Computed values

At the LC-ωPBE-D3(BJ)/SMD//B3LYP-D4 level, acid hydrolysis of the Ge-Ge bond of Ge(GeH₃)₂(OH)-GeH₃ with H₃O⁺ in aqueous solution (germanium cluster model) (extra explicit H2O: 3, etchant: 1 mol/L, pathway: direct, no adduct) (remark: this method missed its lab check; probably too high, as the hydronium must stay beside the bond; ωB97M-V's barriers for Ge and SiGe are far above those from measured etch rates) shows a Gibbs energy barrier at 25 °C (largest rise from the reactants or any minimum reached first) of 179.9 kJ/mol and a log10 of the Eyring rate per bond in s⁻¹ (25 °C, 1 mol/L of etchant) of -18.7.
According to ωB97M-V/C-PCM//B3LYP-D4, the splitting of the Si–Br bond in Si(SiH₃)₃–Br (a cluster mimicking Si after halogen-based etching) by molecular water under aqueous conditions (in neat water with 6 additional explicit waters, associative route) (remark: this method missed its lab check; rough, as its top isn't a saddle) has a Gibbs energy barrier at 25 °C (largest rise from the reactants or any minimum reached first) of 29.5 kJ/mol and a log10 of the Eyring rate per bond in s⁻¹ (25 °C, in pure water) of 7.6.
According to ωB97M-V/SMD//B3LYP-D4, H₃PO₄-induced scission of the Si–O linkage of Si(OH)₃-OH in the aqueous phase (microsolvated by 2 extra waters, 1 mol/L etchant, associative route) (remark: this method missed its lab check) has a Gibbs energy barrier at 25 °C (largest rise from the reactants or any minimum reached first) of 55.3 kJ/mol, a log10 of the Eyring rate per bond in s⁻¹ (25 °C, 1 mol/L of etchant) of 3.1 and a log10 of the second-order Eyring rate constant per bond in L mol⁻¹ s⁻¹ (25 °C, dilute limit) of 3.1.
According to r²SCAN-D4/SMD//B3LYP-D4, Al-Sb bond breaking by acid hydrolysis (H₃O⁺, aqueous) in the AlCl₂(H₂O)-SbH₂ cluster model of AlSb (3 extra explicit H2O, [etchant] = 1 M, hydrolysis pathway) (remark: this method missed its lab check; the metal has fewer neighbors than in many solids, so may react far more easily than its film; the metal may hold too few waters; ωB97M-V's barriers on metals are below measured ones) has a Gibbs energy barrier at 25 °C (largest rise from the reactants or any minimum reached first) of 35.2 kJ/mol and a log10 of the Eyring rate per bond in s⁻¹ (25 °C, 1 mol/L of etchant) of 6.6.
At the LC-ωPBE-D3(BJ)/SMD//B3LYP-D4 level, the aqueous cleavage of the Ga-O bond of Ga(OH)2(H2O)-OZn(OH)(H2O)2 (a cluster model of an oxide of In, Ga, Zn or Sn, such as IGZO or ITO) by oxalic acid (3 further explicit waters, etchant at 1 mol/L, an alternative to the lowest path found, a path on which the metal first binds the new group) (remark: this method missed its lab check; rough, as a constrained structure stands in for a saddle; the metal has fewer neighbors than in many solids, so may react far more easily than its film; the metal may hold too few waters; ωB97M-V's barriers on metals are below measured ones; forms with a further bridge, which can be much lower, were left out) shows a Gibbs energy barrier at 25 °C (largest rise from the reactants or any minimum reached first) of 51.2 kJ/mol.
According to r²SCAN-D4/SMD//B3LYP-D4, Si–N bond cleavage in Si(CH₃)₂(NH₂)-NHSiH₃ (a cluster model of SiCN) by aqueous F⁻ in the presence of NH₄⁺ (3 additional explicit water molecules, 1 M preassociated etchant, alternative associative pathway, not the lowest path found) (remark: this method missed its lab check; ωB97M-V's Si-N barriers are far below those from measured etch rates) has a Gibbs energy barrier at 25 °C (largest rise from the reactants or any minimum reached first) of 76.4 kJ/mol.
At the r²SCAN-D4/SMD//B3LYP-D4 level, the aqueous cleavage of the In-N bond of InCl2(H2O)-NHIn(OH)2(H2O) (a cluster model of InN) by F⁻ (3 further explicit waters, etchant at 1 mol/L, a path on which the metal first binds the new group) (remark: this method missed its lab check; the metal has fewer neighbors than in many solids, so may react far more easily than its film; the metal may hold too few waters; ωB97M-V's barriers on metals are below measured ones; forms with a further bridge, which can be much lower, were left out) shows a Gibbs energy barrier at 25 °C (largest rise from the reactants or any minimum reached first) of 67.8 kJ/mol and a log10 of the Eyring rate per bond in s⁻¹ (25 °C, 1 mol/L of etchant) of 0.9.
According to PBE0-D3(BJ)/SMD//B3LYP-D4, Ta–N bond cleavage in TaO(OH)₂-NHTaO(OH)₂ (a cluster model of an oxidized tantalum nitride surface) by HF in aqueous solution (pathway with the entering group first bound to the metal, at 1 M etchant with 3 more explicit waters) (remark: this method missed its lab check; the metal has fewer neighbors than in many solids, so may react far more easily than its film; the metal may hold too few waters; ωB97M-V's barriers on metals are below measured ones; forms with a further bridge, which can be much lower, were left out) has a Gibbs energy barrier at 25 °C (largest rise from the reactants or any minimum reached first) of 46.0 kJ/mol and a log10 of the Eyring rate per bond in s⁻¹ (25 °C, 1 mol/L of etchant) of 4.7.